DFT results

Calculations on Hf4Mo3 [R-3m] with SevenNet-0 (machine-learned potential) (remark: without LO-TO splitting) yield a highest phonon wavenumber at q = 0 (without LO–TO splitting) of 149 cm^-1.
Calculations on HLi2S4Sb [P1] with MACE-MPA-0 (machine-learned potential) (remark: without LO-TO splitting) yield a highest phonon wavenumber at q = 0 (without LO–TO splitting) of 2381 cm^-1.
Calculations on Cu3Ni4Zn [I4/mmm] with MACE-MPA-0 (machine-learned potential) (remark: without LO-TO splitting) yield a highest phonon wavenumber at q = 0 (without LO–TO splitting) of 237 cm^-1.
Calculations on TiWAl6 [C2/m] with EAM (force field) (remark: doubtful: it relaxed to a cell whose proportions differ from the given one's by over 8%; without LO-TO splitting) yield a highest phonon wavenumber at q = 0 (without LO–TO splitting) of 288 cm^-1.
Calculations on BaIrPbO6 [P312] with SevenNet-l3i5 (machine-learned potential) (remark: without LO-TO splitting) yield a highest phonon wavenumber at q = 0 (without LO–TO splitting) of 647 cm^-1.
With PET-OMat-S (machine-learned potential), we obtain for BePb3S4 [I-42m] (remark: without LO-TO splitting) a highest phonon wavenumber at q = 0 (without LO–TO splitting) of 397 cm^-1.
Calculations on Co6Cu [C2/m] with EAM (force field) (remark: without LO-TO splitting) yield a highest phonon wavenumber at q = 0 (without LO–TO splitting) of 305 cm^-1.
Calculations on Cu2MgS4Si [I-42m] with LDA (remark: without LO-TO splitting) yield a highest phonon wavenumber at q = 0 (without LO–TO splitting) of 516 cm^-1.
With PET-OMAD-S (machine-learned potential), we obtain for Al2BGaInP5 [Cm] (remark: without LO-TO splitting) a highest phonon wavenumber at q = 0 (without LO–TO splitting) of 660 cm^-1.
Calculations on Hf6P2As [P-62m] with GGA-PBEsol (remark: without LO-TO splitting) yield a highest phonon wavenumber at q = 0 (without LO–TO splitting) of 316 cm^-1.
Calculations on AuBaGeZn2 [I4mm] with HSE06 (remark: without LO-TO splitting) yield a highest phonon wavenumber at q = 0 (without LO–TO splitting) of 181 cm^-1.
Calculations on CoTiV2 [Immm] with GGA-PBEsol (remark: without LO-TO splitting) yield a highest phonon wavenumber at q = 0 (without LO–TO splitting) of 314 cm^-1.
Calculations on Ni2PtSi [I-4m2] with MACE-MPA-0 (machine-learned potential) (remark: without LO-TO splitting) yield a highest phonon wavenumber at q = 0 (without LO–TO splitting) of 264 cm^-1.
Calculations on Ba4PdCuZn2 [P-6m2] with rVV10 (remark: without LO-TO splitting) yield a highest phonon wavenumber at q = 0 (without LO–TO splitting) of 161 cm^-1.
With GGA-PBEsol, we obtain for Br6CsGeSb [P312] (remark: without LO-TO splitting) a highest phonon wavenumber at q = 0 (without LO–TO splitting) of 192 cm^-1.
Calculations on AuHf5 [C2/m] with PET-MAD-S 1.6 (machine-learned potential) (remark: without LO-TO splitting) yield a highest phonon wavenumber at q = 0 (without LO–TO splitting) of 143 cm^-1.
Calculations on C7H7Cl2CuN7 [P-1] (external pressure of 3 GPa) with r2SCAN+D3(BJ) (remark: without LO-TO splitting) yield a highest phonon wavenumber at q = 0 (without LO–TO splitting) of 3220 cm^-1.
Calculations on Ca3Ga2O6 [R-3c] with SevenNet-0+D3(BJ) (machine-learned potential) (remark: without LO-TO splitting) yield a highest phonon wavenumber at q = 0 (without LO–TO splitting) of 711 cm^-1.
Calculations on Pb4Nb2O9 [P63/m] with SevenNet-l3i5 (machine-learned potential) (remark: without LO-TO splitting) yield a highest phonon wavenumber at q = 0 (without LO–TO splitting) of 746 cm^-1.
Calculations on Nb3O8Sr2 [C2/m] with MACE-MPA-0 (machine-learned potential) (remark: without LO-TO splitting) yield a highest phonon wavenumber at q = 0 (without LO–TO splitting) of 614 cm^-1.
With HSE06, we obtain for Ge2MoNb2 [P4/mbm] (remark: without LO-TO splitting) a highest phonon wavenumber at q = 0 (without LO–TO splitting) of 306 cm^-1.
Calculations on Ge2Ni4Si2Zr3 [Immm] with GGA-PBEsol (remark: without LO-TO splitting) yield a highest phonon wavenumber at q = 0 (without LO–TO splitting) of 405 cm^-1.
With GGA-PBEsol, we obtain for tetragonal CaTiO3 [I4/mcm] (remark: without LO-TO splitting) a highest phonon wavenumber at q = 0 (without LO–TO splitting) of 827 cm^-1.
With LDA, we obtain for FGeKO3Sr [P-6m2] (remark: without LO-TO splitting) a highest phonon wavenumber at q = 0 (without LO–TO splitting) of 857 cm^-1.